First-principles data

We ran ωB97M-V/SMD//B3LYP-D4 with no outer waters on [Ge(H3SiO4)2(OH)2]⁰(aq) (tetrahedral, singlet, ligand bound by 2 O, protonated at O ×6; ligand, in any protonation state: silicate) and found that its lowest Wiberg bond order from Ge to the ligand's O is 0.71, its highest Wiberg bond order from Ge to the ligand's O is 0.72, its lowest Wiberg index between germanium and a hydroxo ligand is 0.79 and its highest Wiberg bond index (WBI) between Ge and a hydroxide ligand is 0.82.